formula; symmetry; case; theory; result
yttrium scandium tantalum oxide (YScTa₂O₈); P1; -; MACE-MPA-0 (machine-learned potential); energy of formation -3.35 eV/atom
ordered Sn₀.₇₅Ge₀.₂₅O₂; Pmmm; -; DFT-PBEsol; "lattice constant a 3.142 Å; lattice constant b 6.608 Å; lattice constant c 6.673 Å"
ordered WSe₀.₅Te₁.₅; P3m1; Ta substituting for W (next to 3 Se and 3 Te), 25% Ta substitution; rev-vdW-DF2; "lattice constant a 3.511 Å; lattice constant c 13.79 Å; mean distance from the doped site to its 6 nearest neighbours 2.699 Å; change in volume per atom 1.556 %"
bismuth aluminum oxide (BiAlO₃); C2/m; (100) surface, film 11.8 angstroms in thickness; DFT-PBE; calculated smallest direct gap 2.600 eV